Computed values

LaAgPt2Tl2 in Cccm, orthorhombic was studied in PBEsol, where its volume equals 21.6 Å³/atom.
Within PBEsol, LuCoSi in P4/nmm is found to have a volume of 15.8 Å³/atom.
Ca3CdF8 in Pm-3m, cubic was studied in HSE06, where its volume equals 13.6 Å³/atom.
Within PBEsol, CaCdO2 in P3_121, trigonal is found to have a volume of 16.0 Å³/atom.
ordered CsSr0.5Ca0.5Cl3 in Fm-3m, cubic was studied in PBEsol, where its volume equals 33.0 Å³/atom.
Cs2NaInH6 in Fm-3m, cubic (P = 4.5 GPa) was studied in r2SCAN+D3(BJ)-ATM, where its volume equals 14.9 Å³/atom.
MnFe2Al3 in P4/mmm, tetragonal (P = 12 GPa) was studied in PET-OMat-S (machine-learned potential), where its volume equals 11.4 Å³/atom.
Within PET-OMat-S+D3(BJ) (machine-learned potential), BiSbSe3 in Pmn2_1, orthorhombic is found to have a volume of 26.9 Å³/atom.
Within r2SCAN, NiCd2Zn3O6 in R3, rhombohedral is found to have a volume of 13.1 Å³/atom.
Sc2Te in I4/mmm (+3% biaxial strain in the (001) plane) was studied in HISS, where its volume equals 23.3 Å³/atom.
Within PBEsol, ScHf3N4 in Cmmm, orthorhombic is found to have a volume of 11.3 Å³/atom.
Within optB88-vdW, KRbAuBr3Cl in Pm, monoclinic is found to have a volume of 33.7 Å³/atom.
Within LDA, ordered ScTe0.5S0.5 in R3m, rhombohedral is found to have a volume of 19.7 Å³/atom.
Within LDA, Rb2CaCl2I2 in I4/mmm is found to have a volume of 35.0 Å³/atom.
RuAlO4 in P2_1/c, monoclinic was studied in CHGNet 0.3.0 (machine-learned potential), where its volume equals 10.1 Å³/atom.
Sc3Hf2ZrRu6 in Immm, orthorhombic was studied in PET-OMat-S (machine-learned potential), where its volume equals 16.8 Å³/atom.